Calculated properties

According to HSE06+rVV10 on r2SCAN+rVV10 geometries, lone hafnium atom on a free-standing one-layer GaSe membrane with one missing Se atom in the top face (remark: the same calculation in r2SCAN+rVV10 missed its lab check; the highest hop lies on one face, not in the crossing) has a transition-state energy for penetration relative to the free atom of -2.46 eV and a transition-state energy for passing through the sheet, relative to an adatom on the pristine sheet of -1.50 eV.
According to rev-vdW-DF2 on r2SCAN+rVV10 geometries, Pb adatom on free-standing graphene with a divacancy having 4 edge C atoms substituted by O (remark: the same calculation in r2SCAN+rVV10 missed its lab check; the highest hop lies on one face, not in the crossing) has a transition-state energy for penetration relative to the free atom of 0.98 eV and a transition-state energy for passing through the sheet, relative to an adatom on the pristine sheet of 1.45 eV.
According to r2SCAN+rVV10, one Br atom on suspended monolayer hexagonal BN with a tetravacancy of one N and its three bonded neighbours (remark: r2SCAN+rVV10 missed the one such barrier measured; bonds of the sheet break open; the top is no saddle, but the path's highest minimum) has a transition-state energy for permeation relative to the free atom of -2.33 eV, a transition-state energy for crossing the sheet vs. ½ Br2 of -1.17 eV and an energy relative to an adatom on the pristine sheet, at the transition state for passing through of -1.81 eV.
According to r2SCAN+rVV10, one S atom on freestanding h-BN monolayer with a 6-atom vacancy cluster (one hexagon) (remark: not checked against measurements; roughly relaxed, and needn't be a minimum or a saddle) has a constrained energy at the widest channel's bottleneck relative to the free atom of -1.65 eV.
At the RPBE-D3(0) on r2SCAN+rVV10 geometries level, one Cl atom on suspended monolayer hexagonal BN with a tetravacancy of one B and its three bonded neighbours (remark: r2SCAN+rVV10 missed the one such barrier measured; bonds of the sheet break open; partly strain, at r2SCAN+rVV10's lattice constant) shows a transition-state energy for permeation relative to the free atom of -0.85 eV, a transition-state energy for crossing the sheet vs. ½ Cl2 of 0.45 eV and an energy relative to an adatom on the pristine sheet, at the transition state for passing through of -0.24 eV.
According to r2SCAN+rVV10, one Se atom on free-standing monolayer h-BN with a six-atom hole (one ring) (remark: not checked against measurements; roughly relaxed, and needn't be a minimum or a saddle) has a constrained energy at the widest channel's bottleneck relative to the free atom of -2.23 eV.
According to RPBE-D3(0) on r2SCAN+rVV10 geometries, one Si atom on isolated single-layer h-BN with a tetravacancy of one N and its three neighbours, functionalized with 6 H atoms, one on each rim atom (remark: r2SCAN+rVV10 missed the one such barrier measured; partly strain, at r2SCAN+rVV10's lattice constant) has a transition-state energy for permeation relative to the free atom of 0.49 eV and an energy relative to an adatom on the pristine sheet, at the transition state for passing through of 1.15 eV.
According to rev-vdW-DF2 on r2SCAN+rVV10 geometries, single Sc atom on free-standing ML 1T-HfSe2 with a top-bottom Se vacancy pair at the shortest possible separation (remark: the same calculation in r2SCAN+rVV10 missed its lab check; may not be converged; the empty opening is metastable) has a transition-state energy for penetration relative to the free atom of -3.02 eV and a transition-state energy for passing through the sheet, relative to an adatom on the pristine sheet of 1.13 eV.
At the r2SCAN+rVV10 level, one Zr adatom on free-standing monolayer 1T-PtSe2 with one Pt vacancy (remark: this method missed its lab check; may not be converged; the atom pulls one of the sheet's from its place) shows a transition-state energy for penetration relative to the free atom of -6.12 eV, a transition-state energy for passing through the sheet, relative to bulk Zr of -0.16 eV and a transition-state energy for passing through the sheet, relative to an adatom on the pristine sheet of -2.52 eV.
According to rev-vdW-DF2 on r2SCAN+rVV10 geometries, a lone tantalum (Ta) atom on free-standing pristine monolayer 1H-MoS2, lattice stretched 2% in both in-plane directions (remark: the same calculation in r2SCAN+rVV10 missed its lab check) has a transition-state energy for penetration relative to the free atom of -2.86 eV.
At the rev-vdW-DF2 on r2SCAN+rVV10 geometries level, one F atom on free-standing pristine monolayer 1H-WSe2 (remark: r2SCAN+rVV10 missed the one such barrier measured; partly strain, at r2SCAN+rVV10's lattice constant) shows a transition-state energy for permeation relative to the free atom of 1.07 eV and a transition-state energy for crossing the sheet vs. ½ F2 of 2.25 eV.